compound & symmetry & case & functional & remark & result \\
\hline
NpAsTe & #129 & (100) facet, film 4.1 angstroms in thickness & LDA+SOC & doubtful: it includes the strain energy of another functional's geometry & surface energy σ 0.95 J m-2 \\
In₂SbBi & #115 & neutral Sb(In) defect, 32-atom cell, chemical potentials of the pure elements & optB88-vdW & doubtful: it includes the strain energy of another functional's geometry & formation energy E_f 1.23 eV \\
Pb3TeO4I2 & C2 & neutral I-on-Pb antisite (site 2 of 3), 30-atom cell, from the pure elements & r2SCAN & - & formation energy E_f 3.94 eV \\
ordered ScSe₀.₈S₀.₂ & #87 & (100) facet, film 8.5 angstroms in thickness & HSE06 & - & density of states within about 0.2 eV of the Fermi energy 0.508 states/eV per atom \\